Computed values

barium cobalt iron nitride Ba₄CoFeN₄ (P6₃/m)
functional: DFT-r2SCAN
formation enthalpy: -0.56 eV atom⁻¹

Mn5GeB2 (I4/mcm), (102) surface
functional: DFT-r2SCAN
electron work function: 4.35 eV

intermetallic NiIr₅ (Pmmn)
functional: DFT-r2SCAN
K_0: 345 GPa

nickel titanium niobium nitride NiTi₂NbN₅ (P6̄m2)
functional: DFT-r2SCAN
formation enthalpy: -0.90 eV atom⁻¹

Cs4RbAu5 (P4/mmm)
functional: DFT-r2SCAN
magnetization M: 0.00 Bohr magnetons per atom

scandium molybdenum oxide ScMo₃O₆ (Ia3̄)
functional: r²SCAN+U
G-modulus: 67 GPa
Young's modulus: 179 GPa

Be₄SiO₃N₂ (Cmc2₁)
functional: DFT-HSE06
calculated min. direct gap: 7.84 eV

Li₅MgSbTe₂ (P3m1)
functional: r²SCAN+rVV10
formation enthalpy: -1.00 eV atom⁻¹